First-principles data

We ran optB88-vdW//r2SCAN+rVV10 on the reaction [C4H10O2Si]H* + Ru(EtCp)2 → [C4H10O2Si]Ru(EtCp)* + EtCpH (Ru(EtCp)2 = bis(ethylcyclopentadienyl)ruthenium) at a full inhibitor layer of butyltrihydroxysilane (bound by Si(nBu)(OH)3 + H* → SiC4H11O2* + H2O; 2.8 per nm²), less one molecule per cell, on amorphous SiO<sub>2</sub> with 4.1 OH/nm² (in-plane cell area 1.45 nm²) (remark: not checked against measurements; an unconfirmed saddle; one patch of a glass that a learned potential made; the slab has a lower form) and found that its transition-state energy relative to the separated reactants is 0.63 eV and its activation barrier from the adsorbed state is 2.02 eV.